Computed values

Task: estimate the HISS result for tetragonal Zr3Fe2Ir(110) (P4/mmm) (6.8 Å slab).
Answer: calculated band gap 0.00 eV

Task: estimate the r2SCAN result for neutral Au_Co in tetragonal Hf5Co2Au (I4/mcm) (32-atom simulation cell).
Answer: mean outward shift of the defect site's first shell of neighbours 0.128 Å and largest shift of a host atom 0.291 Å

Task: estimate the B1WC result for Pb_Al in monoclinic GaAlS2Se (Cm) (1 out of 6).
Answer: calculated widest gap near the Fermi level 1.445 eV, calculated gap between filled and empty levels 0.629 eV, net spin moment of the cell 0.979 μB and largest spin moment on one atom 0.202 μB

Q: What does r2SCAN give for rhombohedral Sc3BiC (R-3m)?
A: The density is 6.236 g/cm³, the mean distance to the nearest neighbour is 2.468 Å and the mean distance from C to its 6 nearest neighbours is 2.280 Å.

Q: What does vdW-DF-cx give for the (100) surface of ScPd6Ga2 (C2/m) (7.6 Å film)?
A: The density of states within about 0.2 eV of the Fermi level is 0.503 states/eV per atom.

Task: estimate the r2SCAN+SOC result for Ca4LaY3Te7S (Cm) (far pair) (remark: doubtful: it includes the strain energy of another functional's geometry).
Answer: interaction energy of the pair (negative for attraction) 0.054 eV

Q: What does LDA give for tetragonal Mg5Ga4Al4(110) (I4/m) (7.7 Å slab)?
A: The work function is 3.99 eV.

Task: estimate the GLLB-SC result for orthorhombic Ga3PAsSb (Cmc2_1).
Answer: calculated band gap 0.68 eV

Task: estimate the PBEsol result for a (110) film of NbPd2 (about 9 Å thick, with Hf for the outermost Nb).
Answer: work function 4.38 eV

Q: What does LDA give for neutral Vac_Sn in orthorhombic Ba5Ag2Sn (Fmmm) (32-atom simulation cell)?
A: The density of states within about 0.4 eV of the Fermi level is 0.873 states/eV per atom.

Q: What does vdW-DF2 give for monoclinic Pb3Zn2S5(010) (C2/m) (6.1 Å slab)?
A: The electron affinity is 4.63 eV.

Task: estimate the r2SCAN result for neutral S_W in a sheet of WMoS4 (24-atom simulation cell) (remark: doubtful).
Answer: calculated widest gap near the Fermi level 0.558 eV

Q: What does r2SCAN give for NiCo2Pd (P3m1)?
A: The net moment is 1.16 μB per atom.

Q: What does HISS give for tetragonal YbCuSb2(101) (P4/nmm) (11.7 Å slab)?
A: The calculated band gap is 0.00 eV.

Q: What does r2SCAN+rVV10 give for I_Se (site 4 of 5) in trigonal Hf4ZrS5Se5 (P3m1) (1 out of 15) (remark: doubtful)?
A: The calculated widest gap near the Fermi level is 0.422 eV.

Task: estimate the PBEsol result for neutral Vac_Ba (site 1 of 2) in orthorhombic Ba3Ti2PbO9 (Amm2) (30-atom simulation cell) (remark: doubtful: the moment doesn't fit the electron count, so bands are partly filled on this k-mesh).
Answer: net spin moment of the cell 1.354 μB and largest spin moment on one atom 0.160 μB

Q: What does HISS give for Sb_Se in a sheet of In2S2Se (x_Sb = 25%) (remark: doubtful)?
A: The work function is 6.08 eV.

Q: What does SOGGA give for cubic ZrFeNi4 (F-43m)?
A: The density of states within about 0.4 eV of the Fermi level is 1.163 states/eV per atom, the spin polarisation near the Fermi level is -58.22 % and the largest spin moment on one atom is 2.827 μB.

Q: What does PBEsol give for Sb_Co in B20 CoSi (P2_13) (1 out of 16)?
A: The calculated gap between filled and empty levels is 0.000 eV.

Q: What does r2SCAN give for orthorhombic Sc3MnC3(001) (Cmcm) (7.0 Å slab)?
A: The surface energy is 1.47 J/m².

Q: What does PBEsol give for neutral Vac_Ga (site 2 of 2) in rhombohedral Zn3Ga2Se6 (R3) (44-atom simulation cell) (remark: doubtful: the moment doesn't fit the electron count, so bands are partly filled on this k-mesh)?
A: The net spin moment of the cell is 1.255 μB and the largest spin moment on one atom is 0.210 μB.

Q: What does r2SCAN give for tetragonal Sr2Ag4BiSb3 (P-4m2)?
A: The lattice constant a is 4.708 Å and the lattice constant c is 12.07 Å.

Q: What does AM05 give for tetragonal La4YGa5(110) (P4/mmm) (7.8 Å slab) (remark: doubtful: it includes the strain energy of another functional's geometry)?
A: The surface energy is 1.08 J/m².

Q: What does HSE06 give for cubic CaYPt2(110) (Fm-3m) (9.7 Å slab)?
A: The calculated band gap is 0.00 eV.

Q: What does r2SCAN give for tetragonal AgCu3(110) (P4/mmm) (7.6 Å slab)?
A: The calculated band gap is 0.00 eV.

Task: estimate the r2SCAN result for orthorhombic Sc3ZnC (Cmcm).
Answer: density of states within about 0.4 eV of the Fermi level 0.904 states/eV per atom, shear modulus (Hill average) 43.85 GPa, Young's modulus (Hill average) 111.8 GPa, Poisson's ratio (Hill average) 0.275, longitudinal speed of sound in a polycrystal 6.010 km/s and transverse speed of sound in a polycrystal 3.351 km/s

Q: What does PBEsol give for orthorhombic Fe2Ni(001) (Cmcm) (8.5 Å slab)?
A: The surface energy is 2.70 J/m².

Task: estimate the r2SCAN result for neutral Ni_La in tetragonal La2PdNi3Ga4 (P-4m2) (relative to the pure elements, supercell of 30 atoms).
Answer: defect formation energy 3.79 eV

Task: estimate the M06-SX result for monoclinic Bi4SSeTe4 (Cm).
Answer: calculated band gap 1.32 eV

Q: What does rev-vdW-DF2 give for neutral Vac_Sb (next to 1 B and 3 Ga) in rhombohedral GaBSb2 (R3m) (28-atom simulation cell)?
A: The density of states within about 0.4 eV of the Fermi level is 0.201 states/eV per atom.

Task: estimate the r2SCAN+SOC result for Cd_Ag (site 3 of 3) in monoclinic Ag6Zn6Sn (C2/m) (1 out of 12) (remark: doubtful: the cells may differ in a second way, such as a distortion that only some of them made, so their differences needn't come from the stated change).
Answer: substitution energy -0.07 eV

Task: estimate the PBEsol result for monoclinic Fe3In4 (C2/m).
Answer: calculated band gap 0.00 eV